Calculated properties

With r2SCAN, we obtain for ZnBe3O4 (P-43m, cubic) a magnetic moment per atom of 0.0 μ_B/atom.